[r²SCAN] BaSi6N8O (Imm2), neutral Si vacancy (next to 3 N and 1 O), 32-atom cell, from the pure elements: defect formation energy = 11.96 eV
[PBE+D3(BJ)] SbPO4 (P2_1/m, no. 11): static permittivity = 20.9
[LAK] Mg5Al3 (C2, no. 5): density of states within about 0.4 eV of the Fermi level = 0.395 states/eV per atom
[PBEsol] Sn3SSe2 (P-3m1, no. 164), neutral Sn-on-S antisite (Sn_S), 24-atom simulation cell: mean outward shift of the defect site's first shell of neighbours = 0.038 Å, largest shift of a host atom = 0.102 Å
[PBEsol] AgCuIn4 (I422, no. 97): volume = 20.3 Å³ per atom
[r²SCAN] HfZr (P-6m2, no. 187), (11-20)-oriented surface, 4.8 Å slab: work function = 3.24 eV
[PBE] rock-salt NaCl (Fm-3m), (001) surface, 8.4 Å film: surface energy = 0.14 J/m² [measured: surface energy = 0.3 J/m² ((001) face, extrapolated to 0 K, cleavage or contact angle)]
[PBE] BaCd2SbBi (P3m1, no. 156), (11-20)-oriented surface, 7.4 Å slab: mean distance to the nearest neighbour = 3.021 Å, distance between the film's outermost nuclei = 5.479 Å, shortest distance between two atoms = 2.874 Å
[PBE+D3(BJ)] rock-salt LiCl (Fm-3m, no. 225), (110)-oriented surface, 9.0 Å slab (remark: doubtful: it includes the strain energy of another functional's geometry): surface energy = 0.54 J/m²
[PBE+D3(BJ)] 3R-MoSSe, free-standing 2D crystal, N = 3 layers (remark: doubtful): ionization potential = 5.74 eV
[rVV10] α-MoSi2 (I4/mmm), (001) surface, 15.6 Å film (remark: doubtful: it includes the strain energy of another functional's geometry): surface energy = 2.41 J/m²
[PBE] WMoSe3Te (P3m1, no. 156), Sb incorporated on the Te sublattice (Sb_Te), sublattice concentration 1/4 (remark: doubtful: it includes the strain energy of another functional's geometry): substitution energy = 1.08 eV
[PBE] MoSeTe, neutral Se-on-Mo antisite (Se_Mo) in a sheet, 36-atom simulation cell (remark: doubtful): work function = 4.76 eV
[PBE0@PBE] Ga6SeS5 (Cm, no. 8), free-standing 2D crystal, 1-layer: calculated smallest direct gap = 4.021 eV
[r2SCAN+rVV10] Hf4Se3S5 (Cm), sheet, 2 layers: calculated band gap = 0.94 eV
[r²SCAN] zinc-blende HgSe (F-43m), (110) surface, 4.3 Å film: electron affinity = 4.18 eV